r2SCAN predicts that the bismuth mercury oxide Bi2HgO6 (P4_2/mnm, No. 136) has a mass density of 9.25 g/cm3, a cohesion energy of 3.18 eV atom⁻¹ and a DOS at the Fermi level of 0.231 per eV per atom. r2SCAN gives KMnGa3 (Pm-3m) a magnetic moment of 0.19 μB per atom. r2SCAN predicts that a (103) slab of Rh-Be-Al compound Rh5BeAl4 (P4/mmm, No. 123) has a γ_surf of 2.41 J m⁻². r2SCAN predicts that the rubidium iron selenide RbFeSe2 (C2/c, No. 15) has a magnetic moment of 0.00 μB per atom.